Simulation summary

Calculations on the reaction CH2C(O)CHC* → CHC(O)CHC* + H* on Mo(110) with RPBE//rev-vdW-DF2 (remark: not checked against measurements) yield a reaction energy (each species adsorbed separately) of 0.08 eV.